DFT results

Task: estimate the r²SCAN with HSE06 band edges result for the point defect W(Ga) in ordered Ga0.75Al0.25P (P-43m) (an ordered alloy, with the pure elements as reservoirs) (remark: not checked against measurements).
Answer: formation energy with Fermi level in mid gap 3.17 eV and most stable charge with Fermi level in mid gap 1 e

Task: estimate the DFT-HSE06 result for the point defect Si(Al) in ordered AlSb0.75As0.25 (P-43m) (an ordered alloy, with the pure elements as reservoirs) (remark: not checked against measurements).
Answer: formation energy with Fermi level in mid gap 1.27 eV, most stable charge with Fermi level in mid gap 1 e and formation energy with Fermi level at valence band top (charge +1) 0.56 eV

Q: What does rev-vdW-DF2 with HSE06 band edges give for Pt on Pb's site in Pb2ZrTiO6 (R3m) (on the 3a site with 9 O neighbours at a mean 2.77 Å, with the pure elements as reservoirs) (remark: not checked against measurements)?
A: The formation energy with Fermi level in mid gap is 2.82 eV and the most stable charge with Fermi level in mid gap is 0.00 e.

Task: estimate the rev-vdW-DF2 with HSE06 band edges result for the point defect Ag(i) in cubic BAs (F-43m) (with the pure elements as reservoirs) (remark: a lower state may be missing; not checked against measurements).
Answer: formation energy with Fermi level in mid gap 6.36 eV and most stable charge with Fermi level in mid gap 1 e

Task: estimate the DFT-HSE06 result for the point defect Rh(Zn) in sphalerite (ZnS) (with the pure elements as reservoirs) (remark: a hybrid suits this metal reservoir poorly; not checked against measurements).
Answer: formation energy with Fermi level in mid gap 2.13 eV, most stable charge with Fermi level in mid gap 0.00 e, formation energy with Fermi level at valence band top (charge +1) 1.65 eV, formation energy with Fermi level at valence band top (charge 0) 2.13 eV and formation energy with Fermi level at valence band top (charge -1) 4.47 eV

Task: estimate the DFT-HSE06 result for Co on Pb's site in galena (PbS) (Fm-3m) (with the pure elements as reservoirs) (remark: a hybrid suits this metal reservoir poorly; not checked against measurements).
Answer: formation energy with Fermi level in mid gap 0.13 eV, most stable charge with Fermi level in mid gap 0.00 e and formation energy with Fermi level at valence band top (charge 0) 0.13 eV

Q: What does r²SCAN with HSE06 band edges give for the point defect Ir(Cu) in Cu2O (Pn-3m) (with the pure elements as reservoirs) (remark: not checked against measurements)?
A: The formation energy with Fermi level in mid gap is 2.19 eV and the most stable charge with Fermi level in mid gap is 0.00 e.

Task: estimate the r²SCAN with HSE06 band edges result for Ce on Ta's site in ferroelectric LiTaO3 (R3c) (with the pure elements as reservoirs) (remark: not checked against measurements).
Answer: formation energy with Fermi level in mid gap 1.07 eV and most stable charge with Fermi level in mid gap -1 e

Task: estimate the r²SCAN+rVV10 with HSE06 band edges result for the point defect Zn(i) in orthorhombic Sb2Se3 (Pnma) (with the pure elements as reservoirs) (remark: a lower state may be missing; not checked against measurements).
Answer: formation energy with Fermi level in mid gap -0.33 eV and most stable charge with Fermi level in mid gap 2 e

Q: What does DFT-HSE06 give for the point defect H(O) in cubic La2O3 (Ia-3) (with the pure elements as reservoirs) (remark: a lower state may be missing; not checked against measurements)?
A: The formation energy with Fermi level in mid gap is 3.44 eV, the most stable charge with Fermi level in mid gap is 1 e and the formation energy with Fermi level at valence band top (charge +1) is 0.96 eV.

Task: estimate the rev-vdW-DF2 with HSE06 band edges result for Pb on Zn's site in MgZn7Se8 (F-43m) (an ordered alloy, on the 4b site with 4 Se neighbours at a mean 2.47 Å, with the pure elements as reservoirs) (remark: not checked against measurements).
Answer: formation energy with Fermi level in mid gap 1.70 eV and most stable charge with Fermi level in mid gap 0.00 e

Task: estimate the rev-vdW-DF2 with HSE06 band edges result for Ag on In's site in wurtzite InN (P63mc) (with the pure elements as reservoirs) (remark: an unsure finite-size correction; not checked against measurements).
Answer: formation energy with Fermi level in mid gap 3.98 eV and most stable charge with Fermi level in mid gap 2 e

Q: What does rev-vdW-DF2 with HSE06 band edges give for Li on In's site in InAlP2 (P-4m2) (with the pure elements as reservoirs) (remark: not checked against measurements)?
A: The formation energy with Fermi level in mid gap is 0.39 eV and the most stable charge with Fermi level in mid gap is -2 e.

Q: What does rev-vdW-DF2 with HSE06 band edges give for the point defect Mn(Al) in ordered Ga0.875Al0.125As (F-43m) (an ordered alloy, with the pure elements as reservoirs) (remark: not checked against measurements)?
A: The formation energy with Fermi level in mid gap is 1.49 eV and the most stable charge with Fermi level in mid gap is -1 e.

Q: What does r²SCAN with HSE06 band edges give for a vanadium substitutional on gallium in ordered Ga0.125Al0.875N (Cm) (an ordered alloy, with the pure elements as reservoirs) (remark: not checked against measurements)?
A: The formation energy with Fermi level in mid gap is 0.12 eV and the most stable charge with Fermi level in mid gap is 0.00 e.

Q: What does DFT-HSE06 give for the point defect Ir(Ti) in tetragonal PbTiO3 (with the pure elements as reservoirs) (remark: a hybrid suits this metal reservoir poorly; not checked against measurements)?
A: The formation energy with Fermi level in mid gap is 8.52 eV, the most stable charge with Fermi level in mid gap is -1 e, the formation energy with Fermi level at valence band top (charge +2) is 7.17 eV, the formation energy with Fermi level at valence band top (charge +1) is 7.60 eV, the formation energy with Fermi level at valence band top (charge 0) is 8.70 eV and the formation energy with Fermi level at valence band top (charge -1) is 10.08 eV.